formula	symmetry	functional	shear modulus [GPa]	E-modulus [GPa]	Poisson ratio (ν)	calculated density [g/cm³]	B [GPa]	universal anisotropy index A^U
Au₃Ca₂Sb	#25	r2SCAN	25.4	67.2	0.32	9.43	55.1	0.60